| Formula | Space group | Case | Theory | Remark | Formation energy E_f [eV] |
|---|---|---|---|---|---|
| PtAu2Cu4 | I4/mmm, no. 139 | neutral Cu self-interstitial (Cu_{i}), 28-site supercell, all Δμ = 0 relative to the elemental phases | PET-MAD-S 1.6 (machine-learned potential) | - | -0.47 |
| MoPt7 | I4/mmm, no. 139 | neutral Mo vacancy (V_{Mo}), 40-atom simulation cell, Pt-rich chemical potentials | HSE | doubtful: it includes the strain energy of another functional's geometry | -0.27 |
| La6IrCoPt2 | R3, no. 146 | neutral La antisite on the Pt site (La_{Pt}) (next to 1 Ir and 6 La), 30-site supercell, all Δμ = 0 relative to the elemental phases | SG4 | doubtful: it includes the strain energy of another functional's geometry | 2.87 |
| ScPt2Zn2Ga2 | R-3m, no. 166 | neutral Ga antisite on the Pt site (Ga_{Pt}), 28-site supercell, all Δμ = 0 relative to the elemental phases | MACE-MPA-0 (machine-learned potential) | - | 1.40 |